At the harmonic transition-state theory on rev-vdW-DF2 level, the reaction Ir(EtCp)(cod)* + O* → Ir(cod)* + cyclo[C(CH2CH3)(O)CHCHCHCH]* on Ir(111) precovered with 5.0 O per nm² (1.61 nm² cell, cod: 1,5-cyclooctadiene) (remark: this method missed its lab check on clean surfaces' barriers; only an estimate, as no saddle converged; may be too fast, as any rise to the separated fragments isn't counted; DFT didn't follow the whole path) shows a log10 k<sub>fwd</sub> (s⁻¹ per site, unit coverages) at 200 °C of -7.0, a log10 k<sub>fwd</sub> (s⁻¹ per site, unit coverages) at 300 °C of -3.5 and a log10 k<sub>fwd</sub> (s⁻¹ per site, unit coverages) at 400 °C of -1.1.

At the ωB97M-V//ωB97X-D3(BJ) level, gaseous Co(O2CH)2⁻ (rearranged, anion of: bis(formato)cobalt) shows a spin multiplicity of the lowest electronic state of 3.

At the r²SCAN-D4//ωB97X-D3(BJ) level, gaseous SiMe3(OiPr) (name: isopropoxytrimethylsilane) (remark: not checked against measurements) shows a vertical ionization energy of 8.99 eV and an adiabatic IE of 8.72 eV.

According to HSE06 on r²SCAN geometries, an In atom (bonded to 6 O; 3.61 Å from the defect) at an O vacancy (charge +2; the missing O was bonded to 3 In and 1 Ga; nearest metals In at 2.1 Å, Ga at 2.3 Å, In at 2.5 Å, In at 3.0 Å and Ga at 3.3 Å) in InGaZnO<sub>4</sub> (amorphous) (remark: such values missed their lab check, which had only other elements; a learned potential made the glass; includes a lasting rearrangement of the glass) has a ¹¹⁵In NQCC (C_Q) of 209 MHz.

At the r²SCAN molecular dynamics level, the recoil ejection of F from the surface of fluorinated α-Al2O3(1-102), with 8.2 terminal F and 8.2 bridging F per nm² (kick along the outward normal to the F atom, which has 1 F-Al bond to the surface and lies 0.01 Å below the highest atom, 1.22 nm² cell at 0 K) (remark: not checked against measurements; from the kinematics of one elastic head-on hit from behind, so not a sputtering threshold) shows an E<sub>min</sub> for He ions to deliver the threshold recoil of 14.4 eV, an E<sub>min</sub> for Ne ions to deliver the threshold recoil of 8.32 eV, an E<sub>min</sub> for Ar ions to deliver the threshold recoil of 9.51 eV, an E<sub>min</sub> for Kr ions to deliver the threshold recoil of 13.8 eV, an E<sub>min</sub> for Xe ions to deliver the threshold recoil of 18.8 eV and a critical electron-beam energy for recoil ejection of 67.5 keV.

At the RPBE//rev-vdW-DF2 level, SiI<sub>3</sub>N(CH<sub>3</sub>)<sub>2</sub>* → N(CH<sub>3</sub>)<sub>2</sub>* + SiI<sub>3</sub>* on Si-terminated tetragonal MoSi<sub>2</sub>(112) (remark: not checked against measurements) shows a reaction energy for separately adsorbed reactants and products of -1.54 eV.

At the hybrid DFT (HSE06) level, polar orthorhombic HfO<sub>2</sub> (space group 29) with cation-site Ni at 6.25% and compensating O vacancies on 3.12% of the O sublattice (unstressed, one Hf<sub>30</sub>Ni<sub>2</sub>O<sub>62</sub> special quasi-random structure, single-domain, long axis labelled 1, positive 3 along the polarization relative to the fluorite parent phase) (remark: not checked against measurements) shows a piezoelectric strain coefficient d<sub>33</sub> of -0.8 pm/V, a piezoelectric strain coefficient d<sub>31</sub> of -2.6 pm/V, a piezoelectric strain coefficient d<sub>32</sub> of -1.6 pm/V, a piezoelectric strain coefficient d<sub>15</sub> of -1.8 pm/V, a piezoelectric strain coefficient d<sub>24</sub> of 6.3 pm/V and an effective piezoelectric coefficient d33,f of a clamped film along c of -1.98 pm/V.

At the scalar-relativistic LDA level, an isolated neutral W–Ir atom pair (energies in the center-of-mass system, collision at zero impact parameter, lowest state found) (remark: not checked against measurements) shows an internuclear separation at closest approach for E = 300 eV of 0.987 angstrom, an internuclear separation at closest approach for E = 1000 eV of 0.764 angstrom and an internuclear separation at closest approach for E = 3000 eV of 0.581 angstrom.

At the rev-vdW-DF2//r²SCAN+rVV10 level, the removal of one surface atom as InF3(g) on fluorinated bixbyite In2O3(111), with 3.4 bridging F per nm², after adsorbing 1.1 HF per nm² (1.78 nm² cell) (remark: not checked against measurements; a rebuilt layer, which a real surface needn't reach; an upper bound) shows a removal energy at the easiest site found, with any ligands taken from the surface of 4.96 eV.

At the RPBE level, TiSi<sub>2</sub> (space group Fddd) (C54 cell with b < a < c, [011] tension with full relaxation of lateral and shear stresses) (remark: not checked against measurements; in r2SCAN an instability sets in before the peak) shows an ε<sub>eng</sub> at peak tensile stress of 17.5 %.

According to hybrid DFT (HSE06), hafnium atom replacing molybdenum in a free-standing 2H-MoS<sub>2</sub> monolayer (remark: such values missed their lab check) has a transition level ε(+/0) measured from the VBM of -0.01 eV, a transition level ε(+/0) measured down from the CBM of 2.23 eV, a vacuum-referenced (+1/0) charge transition level of -6.38 eV, a transition level ε(0/−) measured from the VBM of 0.90 eV, a transition level ε(0/−) measured down from the CBM of 1.33 eV and a vacuum-referenced (0/-1) charge transition level of -5.48 eV.

According to r²SCAN with HSE06 band edges, As in an interstitial position in m-ZrO<sub>2</sub> (under the most favourable growth conditions for the dopant, Δμ_As = 0 eV relative to the elemental phase) (remark: a lower state may be missing; not checked against measurements) has a defect formation energy E^f for a mid-gap Fermi level of 3.73 eV.